compound, space group, case, theory, remark, result
hafnon (hafnium orthosilicate), -, "substitutional F impurity at the O site paired with an O vacancy, lowest formation energy configuration for each q", DFT (r2SCAN), its two charges lie on unlike sites or axes; not checked against measurements, ε(+/−) − Ev 4.76 eV; pressure coefficient of ε(+1/-1) − EV 8 meV/GPa; pressure coefficient of EC − ε(+1/-1) 17 meV/GPa
theta-dinickel silicide, "P63/mmc, no. 194", r2SCAN-optimized geometry, r²SCAN + Boltzmann transport with a constant mean free path, this method missed its lab check; the lattice has imaginary phonons at 295 K in one or more functionals, "initial slope dρ_H/dB of the ordinary Hall resistivity for B ∥ a at 295 K (negative if electron-like) 0.510 ×10⁻¹⁰ m³/C; ordinary weak-field Hall coefficient at 295 K with the field along the c axis (negative for electron-like carriers) 1.06 ×10⁻¹⁰ m³/C; ordinary Hall effect (OHE) coefficient averaged over orientations at 295 K (weak field, negative for electrons) 0.695 ×10⁻¹⁰ m³/C"
β-Si3N4(0001) functionalized with NH2 at 6.0/nm² and NH at 6.0/nm², -, "band of the N-C stretch of CH3 bonded to N (mixed with the skeletal bend at N bonded to two C and Hf; the highest in wavenumber of 3 such; one mode per cell) at the reacting site after the step N-H* + Hf(NEtMe)4 → N-Hf(NEtMe)3* + HNEtMe, lateral cell size 1.5 nm²", rev-vdW-DF2, such values missed their lab check in r2SCAN+rVV10; the product may have lower forms, vibrational frequency in the harmonic approximation 1104 cm-1
bare Mo(110) surface, -, "surface Mo atom (bonded to H and 10 Mo, and to Hf of the adsorbate; 0.1 Å above the adsorbate-free surface's top heavy atom) beside reacted HfCp2Me2 (split into C11H13Hf (on Mo) and CH3 (on Mo)), adsorbed at a surface density of 0.89 × 10¹⁴ per cm²", PBEsol ΔSCF on r²SCAN+rVV10 geometries, "its lab check passed, but had no case like this; other products may be lower", Mo 3d5/2 XPS peak position on a Fermi-referenced binding-energy scale calibrated with one measured line 227.80 eV; binding energy offset of the molybdenum 3d5/2 photoemission peak from the substrate's own peak -0.09 eV
gas-phase dissociative ionization e⁻ + Al(tBu)3 → Al(tBu)2 + tBu⁺ + 2 e⁻, -, -, B2GP-PLYP-D3(BJ)//ωB97X-D3(BJ), not checked against measurements, thermochemical onset at 0 K 9.50 eV
unsupported (010) nanosheet comprising 6 cationic layers of m-HfO2 (P21/c), -, HCl uptake: 1 per 26 Å² per face, HSE06 on r²SCAN+rVV10 geometries, not checked against measurements; sensitive to the arrangement of H; the k-mesh can miss a band edge, ionisation energy I (mean of top and bottom faces) 8.64 eV; E_vac − E_CBM averaged over both faces 3.28 eV; theoretical band gap (counting any surface states) 5.4 eV
amorphous InGaZnO4 generated with a cooling rate of 3 K/ps, -, "Ga atom (bonded to 5 O at 1.83 to 2.15 Å), pristine, quenched model 1", DFT (r2SCAN), such values missed their lab check; a learned potential made the glass, gallium-71 quadrupolar coupling C_Q 9.3 MHz; electric field gradient asymmetry parameter 0.62
a shorted capacitor of polar (Pca21) Hf0.5Zr0.5O2 (111) between Co(0001) electrodes, -, "6 cation planes thick, ordered alloy, hcp Co strained to fit the film, abrupt single-domain model, polarization counted from cubic fluorite", PBEsol on r²SCAN+rVV10 geometries, the same calculation in r2SCAN+rVV10 missed its lab check; includes any change in the interface's bonding, n-type Schottky barrier for P away from the electrode relative to P toward it 0.01 eV
an O vacancy near the interface of amorphous Al2O3 on amorphous In3GaZn2O8, -, "1.7 Å into the amorphous In3GaZn2O8 from interface 2, total charge 0, reaction: the O vacancy + H2 → 2 H on its cations", RPBE, one path at one site in one model; an end point may not be fully relaxed; not checked against measurements, "IS energy referenced to the separated reactants, neutral site and gas-phase H2 0.92 eV; TS energy referenced to the separated reactants, neutral site and gas-phase H2 2.31 eV; final-state energy relative to the isolated neutral site and gas-phase H2 1.28 eV"
gaseous Si(O)Me2, -, name: dimethyloxosilicon, ωB97X-D3(BJ), -, zero-point energy EZP 2.096 eV
nickel monoaluminide, "Pm-3m, no. 221", slip by 1/2[1-11] on (110), LDA on r²SCAN geometries, not checked against measurements, "γus (normal relaxation only) 931 mJ/m²; γ-surface energy at the full slip vector, atoms relaxed only perpendicular to the slip plane 830 mJ/m²"
AlHBr2* → AlBr2* + H* step on the Al-terminated γ-TiAl(110) slab, -, -, harmonic transition-state theory on r²SCAN+rVV10//rev-vdW-DF2, the same calculation in rev-vdW-DF2 missed its lab check on barriers; the slab's lower magnetic state isn't used, "log10(k1/s⁻¹), forward step, T = 200 °C 11.7; log10(k1/s⁻¹), forward step, T = 300 °C 12.0; log10(k1/s⁻¹), forward step, T = 400 °C 12.1; log10 kb (s⁻¹ per site, unit coverages) at 300 °C 7.5; common logarithm of the reaction probability per molecule striking the surface from the gas at 300 °C 0.0"
reaction Rh(acac)(cod)* → Rh(cyclo[CH2CH2CHCHCH2CHCHCH])(acac)* + H* on Rh(111) precovered with 10.2 Si per nm², -, "1.57 nm² cell, acac: acetylacetonate, cod: 1,5-cyclooctadiene", r²SCAN+rVV10//rev-vdW-DF2, "the same calculation in rev-vdW-DF2 missed its lab check on clean surfaces' barriers; a bond is so stretched that an adsorbate may be little more than its pieces; an adsorbed state may be short-lived; the barrier may be far too high, as the path may not begin at the reactant's lowest pose; the surface itself rearranges; only an estimate, as no saddle converged; the slab's lower magnetic state isn't used", reaction barrier measured from the adsorbed reactant 1.35 eV
intermediate complex in the gas-phase protolytic reaction between IrF6 and HCl forming IrClF5 and HF, -, "quartet, whose only reacting bonds are the old Ir-F and the new H-F", PBE0-D3(BJ)//ωB97X-D3(BJ), not checked against measurements; strong spin-orbit coupling is left out, enthalpy relative to the separated reactants at 298 K 57.7 kJ/mol
SrNi2P4, "Fddd, no. 70", r2SCAN-optimized geometry with lattice parameters a < b < c, LAK + Boltzmann transport with a constant mean free path, the same calculation in r2SCAN missed its lab check, "initial slope dρ_H/dB of the ordinary Hall resistivity for B ∥ a at 295 K (negative if electron-like) 0.692 ×10⁻¹⁰ m³/C; ordinary Hall effect (OHE) coefficient in a weak b-axis magnetic field at 295 K (negative for electrons) -4.92 ×10⁻¹⁰ m³/C; ordinary weak-field Hall coefficient at 295 K with the field along the c axis (negative for electron-like carriers) 1.15 ×10⁻¹⁰ m³/C; ordinary Hall effect (OHE) coefficient averaged over orientations at 295 K (weak field, negative for electrons) -1.03 ×10⁻¹⁰ m³/C"
Si(001)–Si2N2O interface, -, Si atom (bonded to 1 O at 1.68 Å and 3 Si at 2.33 to 2.53 Å; 1.1 Å into the Si from the interface) in a stack, r²SCAN ΔSCF on HSE06 geometries, atoms' shifts narrowly missed their lab check; one small model of the interface; the frozen core made Si's shifts 12% too large in test molecules, Si 2p binding energy shift relative to the average inside the Si layer 1.22 eV
a-Al2O3 with a surface OH coverage of 7.2 per nm², -, "reaction [C6H5O]* + MoO2Cl2 → Cl* + [C6H5O]MoO2Cl at a full inhibitor layer of phenol (bound by phenol + OH* → C6H5O* + H2O; 3.6 per nm²), less one molecule per cell,, lateral cell area: 1.11 nm²", optB88-vdW//r²SCAN+rVV10, not checked against measurements; one patch of a glass that a learned potential made; the slab has a lower form; the top may be a constrained point on the way into the layer, transition-state energy relative to the separated reactants -0.17 eV
gas-phase reaction Al(N(CH3)2)2(Me-amd) → Al(CH3NCH2)(N(CH3)2)(Me-amd) + H, -, "Me-amd: N,N'-dimethylacetamidinate", r²SCAN+rVV10//PBE0-D3(BJ), not checked against measurements, ΔH_298K of reaction 351.4 kJ/mol
gaseous CoCl(NH2), -, name: amidochlorocobalt, ωB97M-V//ωB97X-D3(BJ), not checked against measurements; a ground state's spin is unsure, IE_ad 9.27 eV
"180° domain wall parallel to (31-40) in SiC (wurtzite, P6_3mc)", -, "IDB* wall with one kink per 3.5 unit cells, moving by kink propagation", HSE06 on r²SCAN+rVV10 geometries, not checked against measurements, σDW 534.3 mJ/m²; Peierls barrier of the domain wall per unit area 286.4 mJ/m²
Co(0001) with adsorbed NH3 and no other surface species or termination layer, -, "molecular adsorption, coverage 1.19 nm⁻²", r²SCAN+rVV10, -, minimum N-Co distance between adsorbate N and surface Co 2.09 angstrom; largest adsorption-induced change in N-H bond length 0.003 angstrom
"bare CoSi2(111), ending in a Si-Co-Si trilayer", -, "surface Co atom (bonded to 7 Si, and to Al of the adsorbate; 0.6 Å below the adsorbate-free surface's top heavy atom; one of 3 alike) beside reacted AlEt3 (split into C2H5Al (on Co and Si) and 2 × C2H5 (on Si)), coverage 0.91 per nm²", r²SCAN ΔSCF on r²SCAN+rVV10 geometries, "its lab check passed, but had no case like this; its calibration, in a metal, may not carry over; other products may be lower", Co 2p3/2 XPS peak position on a Fermi-referenced binding-energy scale calibrated with one measured line 778.22 eV
"(10-10) surface of fluorinated wurtzite-type ZnO, 11.9 F atoms/nm²", -, "reaction Zn* + 2 F* + 2 PMe3(g) → Zn vacancy + ZnF2(PMe3)2(g) at a top Zn atom (originally bonded to 4 F and 1 O), lateral cell area of 1.34 nm²", r²SCAN+rVV10, "not checked against measurements; the surface is metastable, as it has a lower form", "overall reaction energy, normalised to the number of atoms removed 0.64 eV"
bare Cu(111), -, "ordered monolayer of the phosphonic acid C11H26NO3P (R-PO(OH)2 → RPO3H* + ½ H2, R = 11-aminoundecyl)", rev-vdW-DF2, this kind of calculation missed its lab check, "optimal packing density among 3.64, 4.55 and 5.21 (lowest energy per molecule) 4.55 molecules/nm²"
BaPt2Cd4, "P42/mnm, no. 136", r2SCAN-optimized geometry, r²SCAN+SOC, -, "(ρ₀λ)_a, constant mean free path 23.9 ×10⁻¹⁶ Ω m²; product of bulk resistivity and electron mean free path for current along c, with constant mean free path 13.4 ×10⁻¹⁶ Ω m²; resistivity scaling figure of merit ρλ (constant-λ approximation, from orientation-averaged σ) 18.9 ×10⁻¹⁶ Ω m²"
gaseous ZnEt(OtBu)⁺, -, "doublet, cation of: (tert-butoxo)(ethyl)zinc", ωB97X-D3(BJ), -, centre-to-ligand Zn–C distance 1.929 angstrom; interatomic distance d(Zn-O) 1.930 angstrom; C–Zn–O valence angle 180 deg
decomposition of adsorbed IrF to Ir and F adatoms on Ir(211) precovered with 16.4 × 10¹⁴ B atoms/cm², -, simulation cell of 1.09 nm² in the surface plane, RPBE//rev-vdW-DF2, the saddle has no imaginary mode on a rigid slab; the surface itself rearranges, "reaction barrier measured from the adsorbed reactant 0.74 eV; coverage-induced shift of the transition-state energy from its clean-surface value, both relative to the gas phase -0.77 eV"
amorphous In-Ga-Zn oxide (In:Ga:Zn = 2:1:1), -, "Zn atom (bonded to 3 O; to 4 O without the defect; 2.53 Å from the defect) at interstitial H (charge -1; as a hydroxyl; nearest metals Zn at 2.5 Å, Zn at 2.6 Å, In at 2.6 Å, In at 2.8 Å and Ga at 2.8 Å)", DFT (r2SCAN), "such values missed their lab check; a learned potential made the glass; metals trap two of the electrons, and in HSE06 such forms are almost never as stable as charge +1; includes a lasting rearrangement of the glass", ⁶⁷Zn C_Q -19.2 MHz; electric field gradient asymmetry parameter 0.30
"single W atom on Se-deficient freestanding monolayer 1H-WSe2, two neighbouring Se atoms removed from the top surface", -, at the first-order saddle point of the penetration path, r²SCAN+rVV10, -, z coordinate relative to the sheet's mid-plane 0.34 angstrom; net Bader charge of W 0.52 e; Hirshfeld magnetic moment of W 0.41 μB; total magnetisation 0 μB; closest W–Se distance 2.50 angstrom; shortest W–W interatomic distance 2.51 angstrom
"loss of one H atom from adsorbed SiH2Cl to the surface, forming SiHCl* and H*, on Si-terminated NbSi2(10-12)", -, -, optB88-vdW//rev-vdW-DF2, the same calculation in rev-vdW-DF2 missed its lab check, reaction barrier measured from the adsorbed reactant 0.16 eV
"free-standing SnO2(100) thin film (rutile, P42/mnm, 6 cation layers)", -, "ε∥ = -2% (biaxial), no surface passivation", one-shot HSE06 on r²SCAN+rVV10 orbitals and geometries, not checked against measurements; a one-shot gap may be too wide; the k-mesh can miss a band edge, E_vac − E_CBM averaged over both faces 6.03 eV; theoretical band gap (counting any surface states) 3.3 eV
the gas-phase dissociative ionization e⁻ + ZnCl2(NMe3) → ZnCl(NMe3)⁺ + Cl + 2 e⁻, -, -, ωB97M-V//ωB97X-D3(BJ), not checked against measurements, thermochemical onset at 0 K 10.44 eV